First-principles data

Crystal; System; Theory; Remark; VBM depth below vacuum [eV]
GeSe; sheet, +3% biaxial strain in its plane; PBEsol; -; 4.7
In₂GaSc₃S₉; sheet; HSEsol; doubtful; 7.8
InI; sheet; r2SCAN; -; 4.8
SbAlSe₂Te; sheet, fixed SbScSe₂Te cell; PBEsol; doubtful; 5.1
PtSe2; sheet; r2SCAN; -; 6.0
SnPtSe₄; sheet, biaxially strained in plane by +0.5%; r2SCAN; -; 5.8
TlGaS₂; sheet, biaxially strained in plane by +1%; LDA; doubtful; 6.7
PdS₂; sheet; PBEsol; -; 5.6
Sn3MgO4; sheet; TPSS; doubtful; 4.7
GaS; sheet; HSE06@PBE; -; 6.8
ZrSSe; sheet, fixed PtSSe cell; WC; doubtful; 5.7
MoW₂Te₆; sheet; PBEsol; -; 4.8